| crystal | space group | system | theory | remark | result |
|---|---|---|---|---|---|
| TiGaAl | I4_1/amd | substitutional Nb impurity at the Ti site, sublattice concentration 1/8 | PET-OMat-S (machine-learned potential) | - | substitution energy 0.42 eV |
| Al4Hf2NbC6 | R-3m | substitutional Zr impurity at the Hf site, sublattice concentration 1/8 | GGA-PBEsol | - | electronic density of states near the Fermi level (within about 0.4 eV) 0.189 states/eV per atom |
| Y6IrO12 | R-3 | - | HSE | - | calculated largest spacing between adjacent energy levels near the Fermi level 2.836 eV; calculated gap between the highest occupied and lowest unoccupied levels 2.203 eV; largest single-site spin moment (m_max) 1.305 μB |
| Ca3SbBr3 | Pm-3m | neutral Sb-on-Br antisite, 28-atom cell | HISS | - | calculated gap between the highest occupied and lowest unoccupied levels 0.000 eV; total magnetic moment per cell 2 μB; largest single-site spin moment (m_max) 0.930 μB |
| KNaMoO2F4(100) slab | P4/nmm | slab thickness = 6.0 Å | r²SCAN | - | electron affinity (EA) 4.78 eV |
| In2GaBAs4 | Pmm2 | neutral As on the In site, 32-site supercell | TPSSh | - | calculated gap between the highest occupied and lowest unoccupied levels 0.000 eV |
| SrPt2Cd4 | P4_2/mnm | neutral Sr vacancy, 28-site supercell | r2SCAN+SOC | - | electronic density of states near the Fermi level (within about 0.4 eV) 0.367 states/eV per atom |
| Ca6ZnGa | I4/mmm | neutral Ga on the Zn site, pure-element reservoirs, 32-atom supercell | HSE | doubtful: it includes the strain energy of another functional's geometry | E_form -0.41 eV |
| K3TaNb2O9 | Pm | substitutional N impurity at the O site (site 3 of 9), sublattice concentration 1/18 | RS-DDH | - | calculated largest spacing between adjacent energy levels near the Fermi level 1.737 eV; calculated gap between the highest occupied and lowest unoccupied levels 1.737 eV; total magnetic moment per cell 1 μB; largest single-site spin moment (m_max) 0.696 μB |
| MgIrP | Pnma | substitutional Al impurity at the Mg site, sublattice concentration 1/8 | r²SCAN | - | a 6.364 angstrom; b-axis length 3.800 angstrom; cell parameter along the c axis 7.331 angstrom; doped-site bond distance d_avg, averaged over the 13 nearest neighbours 2.865 angstrom; relative change in volume per atom -0.209 % |
| Nb6GaGe | Pm-3 | - | HSE | - | calculated band gap E_g 0.00 eV |
| Cs2PtHgBr6 | I4/mmm | - | GGA-PBEsol | without LO-TO splitting | top zone-centre optical mode 226 cm^-1 |